Crystal, System, Method, Remark, Saddle-point energy measured from the neutral passivated site and a gas-phase H2 molecule at infinite separation [eV]
"Si dangling bond (backed by one Ge, one O and one Si) near the interface of HfO2/SiO2 on Si0.75Ge0.25(001) strained to Si", "0.6 Å into the Si0.75Ge0.25 from interface 1, the upper (001) face of Si0.75Ge0.25 against SiO2, total charge 0, reaction: Si-H + H′2 → Si-H′ + HH′", r2SCAN meta-GGA, "one path at one site in one model; more than one step, with one saddle converged; the same calculation in HSE06 missed its lab check", 2.37